Simulation summary

Crystal	Symmetry	Theory	Result
AgCl6PuSn	P-31c, trigonal	r²SCAN+U	EFG tensor eigenvalue V_zz for Ag 0.35 ×10²¹ V/m²; silver electric field gradient (EFG) asymmetry parameter 0.86; EFG tensor eigenvalue V_zz for Sn -0.54 ×10²¹ V/m²; tin electric field gradient (EFG) asymmetry parameter 0.30; EFG tensor eigenvalue V_zz for Cl 7.16 ×10²¹ V/m²; chlorine electric field gradient (EFG) asymmetry parameter 0.79
AlCsF6Zn	Imma, orthorhombic	DFT (r2SCAN)	EFG tensor eigenvalue V_zz for Cs -0.84 ×10²¹ V/m²; cesium electric field gradient (EFG) asymmetry parameter 0.37; absolute value of eQV_zz/h at the cesium nucleus 0.069 MHz; highest zero-field quadrupole resonance frequency of the Cs nuclei 0.015 MHz; EFG tensor eigenvalue V_zz for Zn -3.49 ×10²¹ V/m²; zinc electric field gradient (EFG) asymmetry parameter 0.19
PS2Sc6Te3	C2/m, monoclinic	DFT (r2SCAN)	EFG tensor eigenvalue V_zz for P -0.17 ×10²¹ V/m²; phosphorus electric field gradient (EFG) asymmetry parameter 0.07; EFG tensor eigenvalue V_zz for S -1.05 ×10²¹ V/m²; sulfur electric field gradient (EFG) asymmetry parameter 0.04; absolute value of eQV_zz/h at the sulfur nucleus 1.77 MHz; highest zero-field quadrupole resonance frequency of the S nuclei 0.885 MHz
GeKPo3	P-1, triclinic	r²SCAN+rVV10	EFG tensor eigenvalue V_zz for K 0.87 ×10²¹ V/m²; potassium electric field gradient (EFG) asymmetry parameter 0.50; absolute value of eQV_zz/h at the potassium nucleus 1.27 MHz; highest zero-field quadrupole resonance frequency of the K nuclei 0.661 MHz; EFG tensor eigenvalue V_zz for Ge -5.27 ×10²¹ V/m²; germanium electric field gradient (EFG) asymmetry parameter 0.59
K4Np3O12Pb	Im-3m, cubic	r²SCAN+U	EFG tensor eigenvalue V_zz for K 1.10 ×10²¹ V/m²; potassium electric field gradient (EFG) asymmetry parameter 0.00; absolute value of eQV_zz/h at the potassium nucleus 1.60 MHz; highest zero-field quadrupole resonance frequency of the K nuclei 0.799 MHz; EFG tensor eigenvalue V_zz for Pb 0.00 ×10²¹ V/m²
Bi2SeTe2	P2_1/m, monoclinic	r²SCAN+rVV10	EFG tensor eigenvalue V_zz for Se -12.8 ×10²¹ V/m²; selenium electric field gradient (EFG) asymmetry parameter 0.42
C2Zr3	R-3m, rhombohedral	DFT (r2SCAN)	EFG tensor eigenvalue V_zz for C 0.41 ×10²¹ V/m²; carbon electric field gradient (EFG) asymmetry parameter 0.00
BPt2Y	P6_222, hexagonal	DFT (r2SCAN)	EFG tensor eigenvalue V_zz for Y -4.61 ×10²¹ V/m²; yttrium electric field gradient (EFG) asymmetry parameter 0.60; EFG tensor eigenvalue V_zz for B 1.05 ×10²¹ V/m²; boron electric field gradient (EFG) asymmetry parameter 0.28; absolute value of eQV_zz/h at the boron nucleus 1.03 MHz; highest zero-field quadrupole resonance frequency of the B nuclei 0.524 MHz